Calculated properties

Pt2MgCoO4 (P2/m) by PBE+rVV10L -> net magnetic moment 0.0 μB/atom
Y$_{3}$Cu$_{2}$ (P6$_{3}$/m, no. 176), (11-20) in-plane biaxial strain of +2% by PET-OMat-S (machine-learned potential) -> energy relative to the unstrained cell 3.741 meV/atom, mean in-plane stress, positive in tension 1.226 GPa
atokite (Pd$_{3}$Sn) by r2SCAN meta-GGA (remark: without LO-TO splitting) -> highest zone-center phonon frequency 198 cm-1
Cs2Mn3PbF12 (R-3m) by PBE+U -> lattice constant a 7.880 Å, lattice constant c 18.12 Å